At the LAK on r²SCAN geometries level, an O vacancy holding two H (charge +1; as two H on metals; the missing O was bonded to 2 In, 1 Ga and 1 Zn; nearest metals In at 2.1 Å, Zn at 2.2 Å, Ga at 2.3 Å, In at 2.7 Å and Zn at 3.1 Å) in amorphous InGaZnO4 (remark: not checked against measurements; a learned potential made the glass; the structure isn't a minimum in HSE06; this form is never the stable one in HSE06) shows a standard deviation of the full EPR spectrum due to In, Ga and H hyperfine splittings of 22.0 mT, an overall ESR hyperfine broadening from In, Ga and H nuclei (standard deviation σ, single dominant nucleus excluded) of 15.9 mT and a participation ratio P of the spin distribution (~170-atom cell, whole cell = 1) of 0.039.